We ran r²SCAN+SOC on zinc-blende hafnium nitride and found that its electronic density of states near the Fermi level (within about 0.2 eV) is 0.307 states/eV per atom and its ⟨v_F⟩ is 7.717 10⁵ m/s.

We ran DFT-PBE on Cu6InSn (P4/mmm) (+1% biaxial strain in the (001) plane) and found that its electronic density of states near the Fermi level (within about 0.2 eV) is 0.306 states/eV per atom and its average of the two in-plane principal stresses (tension taken as positive) is 1.363 GPa.

We ran DFT-PBE on InY₂ (P6₃/mmc) and found that its electronic density of states near the Fermi level (within about 0.2 eV) is 1.305 states/eV per atom.

We ran DFT-PBE on CsCl-type nickel monoaluminide and found that its electronic density of states near the Fermi level (within about 0.2 eV) is 0.428 states/eV per atom and its ⟨v_F⟩ is 7.184 10⁵ m/s.

We ran r²SCAN+rVV10 on B₃Ga₂N₄Sb (R3m) (remark: doubtful) and found that its electronic density of states near the Fermi level (within about 0.2 eV) is 0.073 states/eV per atom.

We ran DFT-PBE on Zr3TiN4 (Pm-3m) and found that its electronic density of states near the Fermi level (within about 0.2 eV) is 0.399 states/eV per atom.

We ran DFT-PBE on zinc-blende tungsten mononitride and found that its electronic density of states near the Fermi level (within about 0.2 eV) is 0.905 states/eV per atom and its ⟨v_F⟩ is 4.881 10⁵ m/s.

When TiNbCo4 (F-43m) (+0.75% biaxial strain in the (001) plane) is calculated with DFT-PBE, the electronic density of states near the Fermi level (within about 0.2 eV) is 1.473 states/eV per atom, the electron spin polarization in an energy window around E_F is -12.94 %, the maximum local spin moment is 0.434 Bohr magnetons, the energy relative to the unstrained structure is 1.450 meV/atom and the average of the two in-plane principal stresses (tension taken as positive) is 2.556 GPa.